First-principles data

Compound	Case	Functional	Remark	Intrinsic coercive field from the path's steepest slope (forward) [MV/cm]	Intrinsic coercive field from the path's steepest slope (backward) [MV/cm]
polar orthorhombic (Pca21) ZrO2 with N on 3.12% of the anion sites and compensating vacancies on 1.56% of the O sites	(111) film at -2% biaxial strain, Zr32O61N2 cell, uniform polarization reversal with oxygen crossing the cation planes, through Pbcm	r²SCAN	the same calculation in r2SCAN+rVV10 missed its lab check; real films switch at far lower fields	15.3	15.0
strontium-doped ZrO2 in the polar Pca2_1 phase, Sr on 6.25% of cation sites with compensating V_O on 3.12% of O sites	-2% biaxially strained (001) film, disorder represented by a single Zr30Sr2O62 SQS, concerted polarization flip via Pbcm as the oxygens pass between cations from one side of their plane to the other	GGA-PBEsol	the same calculation in r2SCAN+rVV10 missed its lab check; real films switch at far lower fields	17.2	17.4
wurtzite Zn0.67Mg0.33O:In with 8.33% cation-site substitution and 4.17% of cation sites vacant for charge compensation	stress-free, single Zn26Mg16In4O48 special quasirandom structure, collective polarization reversal through the hexagonal-BN-like intermediate	GGA-PBEsol	the same calculation in r2SCAN+rVV10 missed its lab check; real films switch at far lower fields	3.7	2.9
wurtzite-type GaN with lithium substituted on 4.17% and silicon on 8.33% of the cation sites	stress-free, single Ga42Si4Li2N48 special quasirandom structure, collective polarization reversal through the hexagonal-BN-like intermediate	GGA-PBEsol	the same calculation in r2SCAN+rVV10 missed its lab check; real films switch at far lower fields	40.0	41.5